Computed values

When orthorhombic Mn$_{3}$Pd$_{3}$Au$_{2}$ (space group Cmmm, #65) is calculated with r²SCAN, the volume is 16 Å³/atom.
When rhombohedral MgHgTe$_{2}$ (space group R3m, #160) is calculated with r²SCAN, the density is 5.76 g/cm³, the energy above competing phases is 11 meV/atom and the cohesive energy is 2.30 eV/atom.
We ran r²SCAN on orthorhombic Mg$_{3}$Rh$_{4}$B$_{2}$ (space group Cmmm, #65) and found that its bulk modulus is 137 GPa.
We ran r²SCAN on Ba2HfS4 (space group I4/mmm) and found that its density is 4.97 g/cm³ and its energy above competing phases is -6 meV/atom.
We ran HSE06+D3 on orthorhombic AgMg$_{2}$AlS$_{4}$ (space group Pmn2$_{1}$, #31) and found that its energy of formation is -1.2 eV/atom.
We ran Boltzmann equation in r2SCAN on MgBeTe2 (space group I-42d) and found that its share of the lattice thermal conductivity that is tunnelling between modes at 300 K by the Boltzmann equation in r2SCAN is 0.71 %, its ratio of the best direction's lattice thermal conductivity to the worst's at 300 K by the Boltzmann equation in r2SCAN is 1.14, its lattice thermal conductivity in r2SCAN at 300 K in the worst direction is 14.6 W/(m K), its mean width of the phonons, as a share of their frequency, at 300 K by the Boltzmann equation in r2SCAN is 0.50 % and its mean lattice thermal conductivity at 300 K by the Boltzmann equation in r2SCAN is 16.02 W/(m K).
We ran HSE06 on cubic Cu$_{6}$TaNbSe$_{8}$ (space group F$\bar{4}$3m, #216) and found that its theoretical band gap is 2.3 eV.
When orthorhombic Sc$_{2}$Au$_{3}$Ga$_{5}$ (space group Cmc2$_{1}$, #36) is calculated with r²SCAN, the bulk modulus is 109 GPa.
We ran r2SCAN+rVV10 on triclinic V$_{6}$O$_{11}$(010) (space group P$\bar{1}$, #2) and found that its work function is 4.8 eV.
We ran HSEsol on chalcopyrite AgGaSe$_{2}$ and found that its theoretical band gap is 1.4 eV. Measurements on it find a band gap of 1.8 eV (chalcopyrite, 298 K, direct).
When MnBO3 (space group C2/c) is calculated with Meep, on r2SCAN with the gap of HSE06, the wire-grid extinction ratio at 193 nm is 26.9 dB and the wire-grid transmittance at 193 nm is 32 %.
When monoclinic Ti$_{3}$NbO$_{8}$ (space group P2/m, #10) is calculated with r2SCAN+rVV10, the energy of formation is -3.2 eV/atom.
When rhombohedral In$_{7}$Te$_{10}$ (space group R32, #155) is calculated with HSE06, the least vertical distance from the electrons' band to the next, near its edge, in HSE06, up to 5 eV is 0.05 eV.
When orthorhombic V$_{2}$Ru$_{3}$Si (space group Cmmm, #65) is calculated with Meep, on r2SCAN, the contrast of the mask's dense lines is 92.0 % and the mask's difference in best focus between two pitches is 10.9 nm.
We ran PBEsol on tetragonal CaAg$_{2}$Ge$_{2}$ (space group I4/mmm, #139) and found that its bulk modulus is 77 GPa.
We ran r²SCAN on RbScO2 (space group P63/mmc) and found that its lattice thermal conductivity in its best direction at 300 K by the Boltzmann equation in r2SCAN is 9.99 W/(m K).
We ran r²SCAN on WC-type VN (space group P$\bar{6}$m2, #187) and found that its product of λ and the phonons' mean square energy in r2SCAN, with any correction for spin-orbit coupling is 160 meV² and its logarithmic mean energy of the phonons that couple in r2SCAN, with any correction for spin-orbit coupling is 38.5 meV.
When the (112) surface of SrZnBi2 (space group I4/mmm) is calculated with r²SCAN, the surface energy is 0.6 J/m2.
When Rb3Ta(O2)4 (space group I-42m) is calculated with at 1064 nm, r2SCAN carried to HSE06's gap by Miller's rule, the largest d for like polarisations at 1064 nm is 0.53 pm/V, the powder's d at 1064 nm is 0.39 pm/V and the phase-matched d²/n³ at 1064 nm is 0.00 pm²/V².
We ran r²SCAN on orthorhombic MgB$_{4}$ (space group Pnma, #62) and found that its lattice thermal conductivity in its best direction at 300 K by the Boltzmann equation in r2SCAN is 16.83 W/(m K) and its rise in the lattice thermal conductivity in r2SCAN at 300 K with one isotope of each element is 8.6 %.
When orthorhombic Sc$_{3}$AgS(201) (space group Pnma, #62) is calculated with r²SCAN, the work function is 3.1 eV.
We ran r2SCAN+rVV10 on tetragonal Fe$_{7}$Ga (space group I4/mmm, #139) and found that its width of the hyperbolic range of photon energy is 0.00 eV, its chroma C* is 1, its lightness L* is 77, its redness a* is 1, its yellowness b* is 1 and its least plasma energy over polarisations is 4.43 eV.
We ran HSE06 on BaTa2O6 (space group Pbam) and found that its volume is 14 Å³/atom.
We ran r2SCAN+U on CsMgVF6 (space group Imma) and found that its shear modulus is 35 GPa and its Young's modulus is 88 GPa.